Simulation summary

When amorphous boron-hydrogen (56 at.% B and 44 at.% H, 1.771 g/cm3) is calculated with r2SCAN+rVV10 (remark: a learned potential made the glass; the glass is under strong stress; this method failed its lab check; its conductivities tend to be low), the AF thermal conductivity at 600 K is 1.09 W/(m K). When a-Ti0.79Ta0.21O2.1 is calculated with r2SCAN+rVV10 (remark: a learned potential made the glass; this method failed its lab check; its conductivities tend to be low), the AF thermal conductivity at 600 K is 1.26 W/(m K).